binary-encounter-Bethe (BEB) theory on Hartree-Fock orbitals with an ωB97M-V threshold predicts that gaseous [InCl3]2 (name: indium trichloride dimer) (remark: not checked against measurements) has a peak electron-impact total ionization cross section (TICS) of 23.7 Å² and an electron kinetic energy at the ionisation cross-section peak (E_peak) of 76 eV.

binary-encounter-Bethe (BEB) theory on Hartree-Fock orbitals with an ωB97M-V threshold gives gaseous Rh(MeCp)(CO)2 (name: dicarbonyl(methylcyclopentadienyl)rhodium) (remark: not checked against measurements; Hartree-Fock's electronic state may differ from DFT's) a peak electron-impact total ionization cross section (TICS) of 22.8 Å² and an electron kinetic energy at the ionisation cross-section peak (E_peak) of 82 eV.

binary-encounter-Bethe (BEB) theory on Hartree-Fock orbitals with an ωB97M-V threshold predicts that gaseous SiOClBr (name: bromochlorooxosilicon) (remark: not checked against measurements) has a peak electron-impact total ionization cross section (TICS) of 10.1 Å² and an electron kinetic energy at the ionisation cross-section peak (E_peak) of 76 eV.

binary-encounter-Bethe (BEB) theory on Hartree-Fock orbitals with an ωB97M-V threshold gives gaseous InHMeCl (name: chlorohydrido(methyl)indium) (remark: not checked against measurements) a peak electron-impact total ionization cross section (TICS) of 10.5 Å² and an electron kinetic energy at the ionisation cross-section peak (E_peak) of 72 eV.